DFT results

* B3Be3F4NaO9Sr3 (space group R3m, No. 160): r²SCAN density 3.52 g/cm³, energy above competing phases 44 meV/atom, cohesive energy 6.01 eV/atom
* In3GaN4 (space group Pmn21): r²SCAN density 6.76 g/cm³, energy above competing phases 15 meV/atom, cohesive energy 3.86 eV/atom
* half-Heusler TiIrAs (space group F-43m): r²SCAN density 10.18 g/cm³, energy above competing phases -85 meV/atom, cohesive energy 5.86 eV/atom
* Al5NiTi (space group P4/mmm, No. 123): r²SCAN density 3.77 g/cm³, energy above competing phases 34 meV/atom, cohesive energy 4.35 eV/atom, states at Fermi level 0.42 per eV per atom
* F6SSn4 (space group R3, No. 146): r2SCAN+rVV10 density 4.98 g/cm³, energy above competing phases 53 meV/atom, cohesive energy 4.03 eV/atom
* Ca3Co(SeO3)4 (space group I41/a): r2SCAN+U density 3.51 g/cm³, energy above competing phases -5 meV/atom
* CdO24PbTl4V6 (space group C2/m, No. 12): r2SCAN+U density 5.81 g/cm³, energy above competing phases 10 meV/atom
* Ni12SbSi3 (space group Im-3m, No. 229): PBEsol density 8.68 g/cm³, energy above competing phases 17 meV/atom, states at Fermi level 0.26 per eV per atom
* CaHf8Zr12Nb6N27 (space group Fm-3m): r²SCAN density 9.22 g/cm³, cohesive energy 7.10 eV/atom, states at Fermi level 0.298 per eV per atom
* Cl3In4S3 (space group P-31m, No. 162): r2SCAN+rVV10 density 4.11 g/cm³, energy above competing phases 21 meV/atom, cohesive energy 3.36 eV/atom
* HfMgN2 (space group R-3m, No. 166): r²SCAN density 8.54 g/cm³, energy above competing phases 13 meV/atom, cohesive energy 6.08 eV/atom
* Ba4Mo5O20Tl (space group I-4, No. 82), without spin polarization: r2SCAN+U density 5.28 g/cm³